Relaxed structures from a DFT study of an O vacancy near the interface of Al2O3 on In0.5Ga0.5As(110)

They can include metastable forms and reference structures, such as a clean host or a free molecule. Learned potentials proposed many of the starting structures, and made any amorphous part.

A reaction's end (Al60As54Ga30H6In24O89, charge +2), relaxed in r2SCAN:
263
Lattice="11.849 0 0 0 12.4576 0 0.4713 -0.3127 30.4117" pbc="T T T"
As 1.663 4.145 0.122
As 1.638 8.244 0.174
As 7.347 8.277 0.178
As 1.64 12.453 0.291
As 7.808 4.151 0.416
Ga 3.106 6.2 0.474
Ga 9.066 1.909 0.634
Ga 8.884 6.465 0.65
Ga 8.93 10.035 0.728
Ga 2.781 2.114 0.829
Ga 2.744 10.314 0.784
As 7.725 12.29 0.796
H 8.545 12.308 2.071
In 0.232 4.145 2.329
In 0.285 8.233 2.417
In 6.129 4.181 2.482
As 10.443 6.218 2.543
In 6.066 8.228 2.464
In 0.182 12.371 2.474
As 10.497 2.046 2.616
As 4.466 2.136 2.61
As 4.441 6.184 2.576
As 4.413 10.279 2.591
As 10.455 10.259 2.639
In 5.856 12.415 2.686
As 1.745 -0.042 4.608
Ga 9.027 2.032 4.637
As 1.708 4.135 4.556
As 7.683 4.124 4.606
Ga 9.061 6.195 4.62
As 1.755 8.237 4.605
As 7.656 8.258 4.578
As 7.627 -0.04 4.659
Ga 3.082 2.067 4.675
Ga 3.141 6.165 4.65
Ga 3.088 10.319 4.67
Ga 9.02 10.325 4.66
In 0.156 -0.038 6.683
As 10.394 2.036 6.715
As 4.471 2.051 6.739
In 0.145 4.111 6.656
In 6.096 4.109 6.699
As 4.486 6.182 6.722
As 10.394 6.192 6.713
In 6.094 8.248 6.681
In 0.145 8.259 6.663
As 4.494 10.338 6.701
As 10.396 10.35 6.721
In 6.074 -0.03 6.762
As 1.742 8.261 8.748
Ga 3.117 10.324 8.742
As 1.754 -0.042 8.765
As 7.692 -0.037 8.822
Ga 3.111 2.039 8.814
Ga 9.057 2.032 8.81
As 1.736 4.11 8.759
As 7.681 4.106 8.799
Ga 3.112 6.175 8.769
Ga 9.056 6.171 8.801
As 7.692 8.256 8.771
Ga 9.051 10.333 8.798
As 4.495 6.177 10.821
In 6.103 8.236 10.85
In 0.17 8.255 10.846
As 4.525 10.334 10.764
In 0.174 -0.052 10.855
In 6.081 -0.024 10.894
As 4.479 2.045 10.9
As 10.427 2.038 10.889
In 0.189 4.1 10.877
In 6.109 4.099 10.899
As 10.425 6.175 10.884
As 10.407 10.338 10.87
Ga 3.206 10.305 12.826
As 1.816 -0.088 12.903
Ga 3.177 6.152 12.893
As 1.809 8.249 12.887
As 7.672 8.216 12.948
Ga 8.976 10.319 12.906
As 7.679 -0.012 12.967
Ga 3.168 2.001 13.017
Ga 9.052 2.038 12.977
As 1.806 4.084 12.952
As 7.673 4.12 13.017
Ga 9.08 6.171 12.974
As 4.679 10.384 14.785
In 11.926 -0.148 14.852
As 10.312 10.29 14.946
As 10.515 2.012 14.996
In 12.073 4.101 15.041
As 4.465 6.182 14.989
As 10.489 6.193 15.034
In 12.047 8.339 14.958
In 6.07 4.074 15.126
In 6.114 8.217 15.066
In 6.253 -0.006 15.213
As 4.496 2.014 15.158
Ga 2.684 6.465 16.681
Ga 3.22 10.478 16.7
As 1.674 -0.042 16.888
Ga 2.827 2.09 17.032
As 7.963 3.752 17.006
Ga 9.034 5.948 17.034
As 1.627 8.636 17.077
As 7.993 -0.112 17.197
As 7.668 8.035 17.204
Ga 9.213 10.155 17.192
As 1.518 4.314 17.305
Ga 9.728 1.755 17.39
H 4.229 10.692 17.904
H 11.329 7.879 18.002
H 10.761 7.424 18.209
H 7.191 3.928 18.298
O 3.59 6.618 18.342
O 10.928 2.839 18.485
O 3.386 1.459 18.896
O 9.922 5.481 18.907
O 10.461 0.523 18.987
Al 10.906 11.331 19.106
O 4.961 4.059 19.152
Al 11.357 4.466 19.178
Al 2.09 0.134 19.269
Al 3.771 5.272 19.432
O 5.129 9.016 19.535
Al 3.831 7.833 19.591
Al 7.003 8.417 19.622
O 0.721 11.158 19.649
Al 9.707 9.079 19.708
O 8.01 9.861 19.652
O 8.736 7.651 19.937
Al 11.187 1.822 20.001
Al 4.004 2.676 20.007
O 6.246 11.592 19.995
O 2.739 4.071 20.24
O 3.145 11.248 20.18
O 1.103 1.326 20.289
Al 8.953 6.006 20.291
O 2.248 8.337 20.333
Al 4.827 10.622 20.261
O 5.923 2.284 20.407
Al 6.215 4 20.418
O 0.656 5.67 20.401
Al 1.817 10.085 20.475
O 7.301 5.383 20.551
O 4.473 6.495 20.556
O 11.278 8.556 20.612
O 10.033 10.732 20.689
Al 8.057 11.181 20.75
Al 6.287 0.666 20.774
O 10.928 3.582 20.783
Al 0.751 7.374 20.901
O 8.027 0.507 21.084
O 6.64 7.939 21.382
Al 1.626 4.586 21.515
Al 5.897 6.306 21.627
O 10.645 1.151 21.676
O 3.531 2.138 21.687
Al 1.848 1.758 21.821
O 5.401 4.479 21.928
O 9.791 5.906 21.895
Al 11.149 9.948 21.94
O 4.946 10.191 22.043
O 5.204 0.393 22.07
O 1.154 9.969 22.113
Al 8.986 1.381 22.229
Al 10.173 4.176 22.278
O 7.723 10.47 22.37
O 1.114 3.171 22.54
Al 6.404 9.253 22.532
O 8.712 3.112 22.609
O 2.585 5.426 22.722
O 0.527 7.06 22.697
O 1.393 0.472 22.975
Al 4.794 1.956 23.018
Al 10.588 7.133 23.017
Al 11.445 0.401 23.063
O 10.382 8.865 23.13
O 5.172 6.571 23.198
Al 4.718 11.58 23.22
O 10.985 11.222 23.261
Al 4.286 5.012 23.359
O 8.904 0.412 23.706
O 11.106 4.375 23.743
Al 1.931 9.653 23.683
O 2.852 8.166 23.801
O 6.417 1.934 23.894
Al 1.926 6.607 23.923
Al 7.919 11.361 23.944
Al 7.557 3.271 24.119
O 4.242 3.4 24.066
O 3.19 10.859 24.12
O 4.059 0.708 24.162
O 6.08 8.742 24.165
O 6.218 11.654 24.172
Al 0.436 2.978 24.328
O 11.148 1.538 24.369
Al 4.483 7.645 24.404
Al 2.318 0.559 24.503
O 6.903 4.738 24.646
O 10.099 6.716 24.64
Al 10.676 10.013 24.57
O 3.549 6.02 24.917
O 0.659 9.667 24.878
O 8.822 10.231 24.936
O 2.034 2.226 24.981
Al 9.466 1.249 25.234
Al 5.952 0.613 25.29
O 8.788 2.892 25.35
Al 11.202 5.327 25.285
O 0.87 6.393 25.396
Al 3.667 2.784 25.608
O 12.057 3.829 25.883
Al 6.519 8.512 25.883
O 2.029 -0.227 26.04
O 7.689 0.427 25.956
Al 3.305 11.003 25.957
O 7.489 7.013 26.059
O 4.785 8.176 26.122
Al 9.238 7.032 26.169
O 4.993 1.792 26.349
Al 6.822 5.307 26.275
O 10.74 10.317 26.341
O 4.909 11.474 26.301
Al 3.747 5.606 26.65
Al 0.621 9.944 26.745
O 2.962 3.983 26.759
O 10.156 5.641 26.773
O 2.488 9.695 26.807
Al 8.952 10.094 26.773
O 10.055 1.394 26.883
O 7.102 9.818 26.914
O 5.343 5.427 27.066
Al 1.151 6.818 27.145
Al 8.954 3.042 27.151
Al 1.293 3.666 27.281
O 9.419 8.372 27.294
O 2.869 6.957 27.443
O 7.702 4.304 27.477
Al 3.704 8.561 27.517
O 12.119 8.279 27.578
Al 7.896 0.328 27.726
Al 5.729 10.731 27.692
Al 1.734 0.307 27.816
O 0.919 1.963 27.825
O 0.708 5.274 27.959
O 0.467 11.449 27.953
O 9.053 11.453 27.979
Al 4.938 1.208 28.096
O 3.368 0.553 28.245
Al 11.06 1.843 28.237
O 6.257 -0.129 28.304
O 8.003 1.983 28.264
O 10.375 3.493 28.315
Al 10.822 5.2 28.358
O 4.697 9.589 28.483
Al 10.64 8.254 28.622
Al 6.919 3.319 28.847
Al 10.699 11.474 28.787
O 5.398 2.568 29.05
O 10.488 6.604 29.359
O 10.677 0.704 29.509
O 10.569 9.809 29.501
H 4.66 5.909 29.751

A reaction's end (Al60As54Ga30H6In24O89, charge +2), relaxed in r2SCAN:
263
Lattice="11.849 0 0 0 12.4576 0 0.4713 -0.3127 30.4117" pbc="T T T"
As 1.619 4.119 0.129
As 1.594 8.227 0.173
As 7.335 8.279 0.155
As 1.602 12.429 0.309
As 7.812 4.176 0.441
Ga 3.057 6.183 0.474
Ga 9.053 1.933 0.649
Ga 8.879 6.49 0.667
Ga 8.904 10.057 0.714
Ga 2.697 10.289 0.822
As 7.704 12.305 0.779
Ga 2.717 2.087 0.868
H 8.502 12.316 2.066
In 0.177 4.112 2.337
In 0.241 8.207 2.423
In 6.021 8.188 2.436
In 6.082 4.146 2.479
In 0.121 12.338 2.486
As 10.45 2.014 2.646
As 4.421 2.096 2.616
As 4.397 6.139 2.566
As 10.407 6.19 2.564
As 4.367 10.23 2.612
As 10.405 10.221 2.637
In 5.804 12.373 2.66
As 1.649 4.067 4.559
As 7.619 4.051 4.613
Ga 3.083 6.1 4.639
Ga 8.986 6.134 4.624
As 1.705 8.168 4.606
As 7.584 8.186 4.57
Ga 8.943 10.258 4.637
As 1.687 12.346 4.615
As 7.557 12.345 4.644
Ga 3.016 2.003 4.676
Ga 8.952 1.964 4.652
Ga 3.026 10.257 4.693
In 11.906 4.013 6.641
In 11.909 8.16 6.637
As 4.387 1.95 6.745
As 10.315 1.93 6.733
In 6.013 4.009 6.695
As 4.407 6.072 6.72
As 10.314 6.088 6.715
In 5.998 8.152 6.662
As 4.409 10.237 6.739
As 10.32 10.245 6.688
In 5.984 12.331 6.732
In 11.919 12.322 6.675
Ga 3.005 6.054 8.746
As 1.646 8.134 8.735
Ga 8.949 10.217 8.733
Ga 2.992 1.925 8.792
Ga 8.955 1.907 8.81
As 1.622 3.988 8.765
As 7.593 3.974 8.805
Ga 8.946 6.059 8.78
As 7.593 8.135 8.758
Ga 3.01 10.208 8.774
As 1.65 12.292 8.779
As 7.593 12.294 8.798
As 4.401 6.014 10.793
In 5.982 8.094 10.816
In 11.895 8.101 10.8
As 4.399 10.174 10.832
As 10.301 10.192 10.802
In 5.953 12.281 10.826
As 4.354 1.881 10.881
As 10.289 1.877 10.937
In 5.977 3.931 10.866
In 11.891 3.952 10.86
As 10.288 6.026 10.882
In 11.907 12.27 10.855
Ga 3.061 5.987 12.832
Ga 8.84 10.196 12.772
As 1.677 3.934 12.932
Ga 8.888 5.984 12.925
As 1.686 8.055 12.852
As 7.543 8.076 12.94
Ga 3.06 10.124 12.889
As 1.705 12.202 12.928
Ga 3.026 1.864 12.969
Ga 8.889 1.861 13
As 7.509 3.926 13.026
As 7.488 12.267 12.953
In 11.815 8.022 14.799
As 10.259 10.098 14.764
In 11.863 12.171 14.898
As 10.438 1.852 15.043
As 10.299 5.916 14.962
As 4.315 5.979 14.97
In 5.929 8.014 15.009
As 4.353 10.103 15.02
As 4.34 1.867 15.145
In 12.024 3.941 15.062
In 5.93 12.223 15.08
In 5.966 3.903 15.167
Ga 8.608 9.945 16.51
Ga 2.564 6.321 16.676
Ga 2.669 9.915 16.808
As 7.872 12.229 16.925
Ga 2.76 1.947 17.053
As 7.928 3.636 17.097
Ga 9.057 5.844 17.078
As 1.014 8.145 17.11
As 1.557 12.188 17.055
As 7.509 7.841 17.202
As 1.5 4.169 17.328
Ga 9.799 1.837 17.42
H 6.985 11.994 18.118
O 3.585 6.694 18.241
H 3.483 9.492 18.202
H 7.252 3.73 18.45
H 10.582 10.068 18.414
O 10.948 2.906 18.524
O 3.44 1.499 18.915
O 10.005 5.572 18.878
O 10.433 0.589 19
O 5.033 4.152 19.121
Al 11.433 4.544 19.191
Al 11.095 11.482 19.24
Al 2.184 0.194 19.367
Al 3.879 5.419 19.401
Al 3.92 8.051 19.352
O 5.332 9.173 19.542
Al 7.139 8.561 19.616
O 8.198 10.006 19.569
Al 9.852 9.202 19.782
O 8.87 7.772 19.87
O 0.848 11.267 19.877
Al 11.218 1.92 20.032
Al 4.06 2.784 19.984
O 6.365 11.675 20.066
O 2.841 4.206 20.218
O 3.299 11.311 20.202
O 1.15 1.43 20.296
Al 9.043 6.122 20.273
O 2.346 8.416 20.299
O 5.978 2.377 20.431
Al 6.295 4.106 20.384
O 0.721 5.74 20.394
O 4.618 6.705 20.393
Al 4.968 10.692 20.384
O 7.393 5.49 20.5
O 11.388 8.646 20.638
Al 1.986 10.144 20.573
O 10.155 10.835 20.746
Al 6.367 0.766 20.835
O 10.962 3.671 20.796
Al 8.171 11.276 20.764
Al 0.861 7.452 20.877
O 8.112 0.611 21.104
O 6.805 8.052 21.377
Al 1.729 4.691 21.508
Al 5.955 6.454 21.549
O 10.711 1.227 21.688
O 3.588 2.226 21.665
Al 1.903 1.864 21.832
O 5.463 4.635 21.864
O 9.868 6.017 21.885
Al 11.294 10.034 21.985
O 5.234 0.444 22.073
O 5.045 10.238 22.122
O 1.29 10.008 22.185
Al 9.059 1.485 22.26
Al 10.231 4.285 22.291
O 7.826 10.555 22.374
O 1.185 3.287 22.532
O 8.775 3.214 22.628
Al 6.53 9.314 22.573
O 2.694 5.524 22.71
O 0.627 7.128 22.686
O 1.462 0.568 22.978
Al 4.843 2.022 23.013
Al 10.694 7.217 23.025
Al 11.514 0.489 23.086
O 5.23 6.711 23.126
O 10.485 8.949 23.143
Al 4.405 5.114 23.344
O 11.101 11.302 23.299
Al 4.786 11.649 23.271
O 8.996 0.493 23.719
O 11.173 4.468 23.753
O 2.944 8.236 23.849
Al 2.027 9.714 23.765
O 6.485 2.006 23.865
Al 2.024 6.68 23.925
O 4.319 3.484 24.031
Al 8.008 11.447 23.963
Al 7.604 3.357 24.132
O 4.12 0.786 24.167
O 6.207 8.801 24.197
O 3.27 10.937 24.168
O 6.306 11.741 24.176
Al 0.509 3.075 24.333
O 11.216 1.642 24.373
Al 4.587 7.722 24.41
Al 2.38 0.644 24.517
O 10.189 6.803 24.648
Al 10.758 10.086 24.597
O 6.901 4.807 24.656
O 3.684 6.082 24.911
O 0.73 9.722 24.921
O 8.904 10.31 24.945
O 2.109 2.32 24.961
Al 6.024 0.688 25.307
Al 9.533 1.343 25.25
Al 11.289 5.412 25.299
O 8.841 2.983 25.357
O 0.968 6.464 25.398
Al 3.741 2.881 25.587
O 12.139 3.911 25.893
Al 6.608 8.576 25.919
O 7.765 0.511 25.957
Al 3.377 11.113 26.011
O 2.086 -0.132 26.055
O 7.573 7.074 26.07
O 4.87 8.255 26.128
Al 9.322 7.104 26.181
O 5.052 1.874 26.338
Al 6.885 5.383 26.294
O 4.998 11.567 26.301
O 10.809 10.39 26.36
Al 3.83 5.684 26.659
O 3.033 4.065 26.752
O 10.242 5.715 26.78
O 2.562 9.786 26.832
Al 0.685 10.014 26.78
Al 9.031 10.168 26.791
O 10.126 1.492 26.891
O 7.183 9.897 26.929
O 5.42 5.52 27.108
Al 9.026 3.129 27.166
Al 1.227 6.895 27.158
Al 1.368 3.738 27.304
O 9.49 8.444 27.304
O 2.946 7.041 27.431
O 7.776 4.389 27.483
Al 3.782 8.64 27.517
O 12.182 8.348 27.589
Al 7.968 0.411 27.734
Al 5.809 10.814 27.702
O 0.98 2.028 27.829
Al 1.789 0.374 27.851
O 0.784 5.353 27.968
O 0.521 11.516 27.968
O 9.121 11.536 27.982
Al 4.993 1.285 28.096
O 6.326 -0.042 28.303
O 3.437 0.588 28.252
Al 11.121 1.921 28.266
O 8.064 2.067 28.26
O 10.442 3.574 28.332
Al 10.898 5.276 28.376
O 4.776 9.668 28.475
Al 10.705 8.313 28.646
Al 6.972 3.398 28.846
Al 10.755 11.54 28.818
O 5.445 2.66 29.016
O 10.533 6.667 29.373
O 10.714 0.772 29.522
O 10.601 9.869 29.512
H 4.597 5.879 29.738

A reaction's end (Al60As54Ga30H6In24O89, charge +2), relaxed in r2SCAN:
263
Lattice="11.849 0 0 0 12.4576 0 0.4713 -0.3127 30.4117" pbc="T T T"
As 1.623 4.135 0.129
As 1.593 8.247 0.171
As 7.334 8.277 0.15
As 1.612 -0.004 0.296
As 7.804 4.171 0.429
Ga 3.055 6.204 0.472
Ga 9.045 1.925 0.642
Ga 8.875 6.481 0.656
Ga 8.904 10.049 0.712
Ga 2.7 10.31 0.81
As 7.699 12.302 0.781
Ga 2.727 2.109 0.866
H 8.502 12.314 2.066
In 0.177 4.135 2.332
In 0.236 8.23 2.418
In 6.019 8.214 2.43
In 6.079 4.175 2.468
In 0.121 12.362 2.465
As 10.449 2.036 2.631
As 4.424 2.123 2.617
As 4.394 6.169 2.564
As 10.405 6.21 2.557
As 10.404 10.246 2.635
As 4.367 10.257 2.606
In 5.804 12.399 2.662
Ga 8.948 2.008 4.633
As 1.648 4.109 4.554
As 7.616 4.096 4.599
Ga 3.077 6.145 4.635
Ga 8.985 6.177 4.615
As 1.699 8.211 4.602
As 7.583 8.229 4.563
Ga 8.939 10.303 4.638
As 1.687 12.387 4.594
Ga 3.014 2.045 4.671
Ga 3.024 10.298 4.684
As 7.553 12.389 4.65
In 11.903 4.072 6.632
In 11.904 8.224 6.633
In 11.912 12.379 6.641
As 4.386 2.008 6.74
As 10.311 1.99 6.708
In 6.005 4.072 6.674
As 4.399 6.135 6.716
As 10.315 6.148 6.704
In 5.995 8.21 6.654
As 4.405 10.293 6.734
As 10.311 10.306 6.695
In 5.982 12.387 6.743
Ga 2.997 6.135 8.743
As 1.633 8.212 8.737
As 7.593 8.208 8.748
Ga 8.938 10.295 8.744
As 1.651 12.365 8.737
As 7.582 -0.086 8.819
Ga 2.989 2.001 8.785
Ga 8.946 1.985 8.776
As 1.619 4.064 8.757
As 7.59 4.056 8.776
Ga 8.949 6.135 8.766
Ga 3.007 10.28 8.769
In 11.88 -0.101 10.778
In 5.971 4.034 10.829
In 11.884 4.04 10.847
As 4.391 6.118 10.79
In 5.99 8.185 10.81
In 11.881 8.203 10.804
As 4.406 10.26 10.826
As 10.271 10.281 10.832
In 5.954 -0.09 10.869
As 4.363 1.976 10.87
As 10.274 1.97 10.887
As 10.28 6.117 10.876
Ga 3.042 6.119 12.826
Ga 8.819 10.303 12.828
As 1.749 12.314 12.802
Ga 8.876 1.955 12.943
As 1.688 4.049 12.913
Ga 8.857 6.078 12.905
As 1.673 8.192 12.862
Ga 3.092 10.232 12.896
As 7.457 -0.088 13.024
Ga 3.04 1.979 12.956
As 7.479 4.018 12.989
As 7.518 8.175 12.954
In 11.829 12.305 14.648
In 11.783 8.153 14.796
As 10.237 10.248 14.839
As 10.423 1.979 14.921
As 10.287 6.039 14.926
In 11.987 4.047 14.995
As 4.265 6.101 14.974
In 5.915 8.133 15.042
In 5.895 4.026 15.108
As 4.385 10.274 15.055
As 4.321 1.935 15.164
In 6.087 -0.066 15.319
Ga 8.605 10.331 16.647
Ga 2.518 6.339 16.703
Ga 2.701 9.789 16.785
As 1.702 12.247 16.863
As 7.847 3.86 16.951
Ga 9.009 6.023 17.018
Ga 2.764 2.111 17.082
As 0.967 8.154 17.127
Ga 9.483 1.875 17.181
As 7.548 8.071 17.17
As 1.39 4.192 17.326
As 7.748 0.018 17.43
H 0.3 -0.12 17.465
H 3.487 9.488 18.209
H 7.17 3.846 18.301
O 3.551 6.664 18.267
O 10.708 2.753 18.436
H 10.58 9.948 18.496
O 9.954 5.528 18.826
O 3.449 1.503 18.875
O 10.508 0.394 19.07
O 5.034 4.122 19.119
Al 11.269 4.367 19.059
Al 2.245 0.153 19.323
Al 3.871 5.377 19.412
Al 3.921 7.998 19.395
Al 11.093 11.322 19.371
Al 7.135 8.523 19.629
O 5.317 9.124 19.564
O 8.224 9.939 19.648
O 0.943 11.171 19.686
O 8.846 7.69 19.865
Al 9.844 9.105 19.858
Al 11.161 1.781 19.955
Al 4.07 2.75 19.993
O 6.38 11.598 20.105
O 1.15 1.347 20.234
O 2.845 4.151 20.208
O 3.328 11.298 20.211
Al 9.044 6.048 20.265
O 2.364 8.385 20.328
O 5.973 2.34 20.42
Al 6.288 4.065 20.39
O 0.756 5.721 20.442
O 4.627 6.652 20.404
Al 4.979 10.644 20.412
O 7.393 5.433 20.514
Al 2.013 10.114 20.565
O 10.939 3.587 20.706
O 11.383 8.558 20.7
Al 6.376 0.723 20.801
O 10.192 10.729 20.838
Al 8.144 11.243 20.784
Al 0.884 7.399 20.924
O 8.114 0.573 21.117
O 6.801 8.009 21.393
Al 1.727 4.645 21.494
O 3.573 2.162 21.649
Al 5.962 6.406 21.566
O 10.723 1.186 21.696
Al 1.877 1.803 21.786
O 5.452 4.586 21.867
O 9.891 5.949 21.866
O 5.255 0.412 22.065
Al 11.295 9.942 22.062
O 5.04 10.192 22.148
Al 10.273 4.214 22.246
O 1.29 10.003 22.172
Al 9.07 1.441 22.263
O 7.829 10.513 22.402
O 1.164 3.227 22.49
O 8.798 3.172 22.619
Al 6.534 9.274 22.593
O 2.684 5.468 22.722
O 0.635 7.114 22.734
O 1.455 0.518 22.956
Al 4.845 1.983 22.999
Al 10.695 7.146 23.035
Al 11.508 0.432 23.093
O 5.225 6.663 23.135
O 10.473 8.878 23.206
Al 4.392 5.071 23.346
O 11.107 11.245 23.342
Al 4.793 11.623 23.273
O 9.007 0.451 23.725
O 11.193 4.418 23.727
Al 2.026 9.68 23.767
O 6.493 1.976 23.864
Al 2.023 6.636 23.938
O 2.945 8.201 23.854
O 4.319 3.439 24.024
Al 8.012 11.412 23.983
Al 7.623 3.322 24.122
O 4.124 0.75 24.155
O 6.207 8.753 24.213
O 3.257 10.916 24.167
O 6.309 11.711 24.184
Al 0.516 3.025 24.315
O 11.225 1.593 24.376
Al 4.585 7.681 24.419
Al 2.381 0.591 24.495
O 6.913 4.769 24.646
O 10.167 6.716 24.646
Al 10.752 10.039 24.639
O 2.11 2.273 24.937
O 3.675 6.043 24.916
O 0.733 9.679 24.932
O 8.905 10.28 24.974
Al 6.04 0.671 25.296
Al 9.548 1.308 25.25
Al 11.283 5.351 25.294
O 8.854 2.947 25.355
O 0.96 6.411 25.406
Al 3.737 2.832 25.576
O 12.133 3.855 25.881
Al 6.604 8.527 25.936
O 2.083 -0.164 26.049
O 7.769 0.481 25.957
Al 3.371 11.08 26.016
O 7.567 7.025 26.079
O 4.868 8.203 26.141
Al 9.317 7.044 26.185
O 5.054 1.835 26.332
Al 6.881 5.334 26.286
O 4.995 11.514 26.302
O 10.811 10.334 26.397
O 3.027 4.016 26.741
Al 3.825 5.637 26.662
O 10.245 5.663 26.787
O 2.564 9.748 26.838
Al 0.694 9.968 26.795
Al 9.023 10.118 26.813
O 10.128 1.451 26.895
O 7.179 9.847 26.947
O 5.415 5.456 27.101
Al 9.029 3.089 27.167
Al 1.223 6.845 27.159
Al 1.363 3.694 27.29
O 9.488 8.388 27.306
O 2.942 6.995 27.437
O 7.776 4.346 27.476
Al 3.779 8.597 27.528
O 12.186 8.3 27.598
Al 7.966 0.374 27.734
Al 5.802 10.772 27.707
Al 1.791 0.339 27.849
O 0.982 1.992 27.833
O 0.782 5.303 27.967
O 0.529 11.477 27.973
O 9.116 11.498 27.987
Al 4.995 1.244 28.089
O 3.442 0.542 28.236
O 6.325 -0.082 28.302
Al 11.124 1.88 28.269
O 8.063 2.03 28.263
O 10.441 3.53 28.341
Al 10.899 5.231 28.383
O 4.772 9.626 28.487
Al 10.706 8.273 28.646
Al 6.966 3.363 28.838
Al 10.757 11.503 28.809
O 5.442 2.619 29.014
O 10.535 6.627 29.377
O 10.715 0.731 29.522
O 10.599 9.834 29.508
H 4.6 5.901 29.739
